Crystal & Space group & System & Functional & Remark & Result & experimental value \\
\hline
Li$_{2}$ScFeF$_{7}$ & Imma, #74 & - & PBE+U & - & formation energy -3.34 eV per atom & - \\
InAlPSb & Pmm2, #25 & - & r2SCAN & - & volume 27.3 Å³ per atom & - \\
LiAlVO4 & Imma & - & r2SCAN & - & largest spin moment on one atom 0.940 μB & - \\
zinc-blende AlAs & F$\bar{4}$3m, #216 & +0.75% uniaxial strain along [111] & WC & - & theoretical smallest direct gap 1.791 eV & unstrained AlAs (zincblende, F-43m): smallest direct gap = 3.14 eV (300 K, transmission) \\
BiSb & R3m & +1.5% uniaxial strain along [0001] & MACE-MPA-0 (machine-learned potential) & doubtful: it relaxed to a cell whose proportions differ from the given one's by over 8% & lowest optical phonon at the zone centre (negative if imaginary) 105.5 cm⁻¹ & - \\
fluorite-type BaCl$_{2}$ & - & - & SevenNet-0 (machine-learned potential) & - & bulk modulus 27 GPa & BaCl2 (Pnma): bulk modulus = 47.2 GPa \\
In$_{3}$AlP$_{3}$As & P3m1, #156 & +1.5% uniaxial strain along [0001] & HSE06 & - & theoretical band gap 1.25 eV & - \\
ZnFe$_{2}$HfO$_{6}$ & R3, #146 & +1.5% shear strain between [0001] and [11-20] & PBE & - & mean distance to the nearest neighbour 1.969 Å; shortest distance from O to its first shell of neighbours 1.946 Å; longest distance from O to its first shell of neighbours 2.280 Å & - \\
Hf4CN3 & Pmmm & - & SevenNet-l3i5 (machine-learned potential) & - & lowest optical phonon at the zone centre (negative if imaginary) 95.59 cm⁻¹ & - \\
rutile GeO2 & P42/mnm & at 12 GPa & r2SCAN & - & theoretical smallest direct gap 2.916 eV & GeO2 (rutile, P42/mnm) at ambient pressure: band gap = 4.68 eV \\
Pt$_{3}$NiSi$_{4}$ & P2$_{1}$/m, #11 & +3.6% shear strain between [100] and [010] & PET-OMat-S (machine-learned potential) & - & energy relative to the unstrained cell 3.219 meV/atom; shear stress 1.950 GPa & - \\
Rb$_{4}$SnS$_{4}$ & P$\bar{4}$3m, #215 & on the lattice of Cs4SnS4 & LDA & - & shear modulus (Hill average) 6.27 GPa; Young's modulus (Hill average) 15.83 GPa; elastic constant C11 21.94 GPa; elastic constant C12 5.70 GPa; elastic constant C44 5.27 GPa & - \\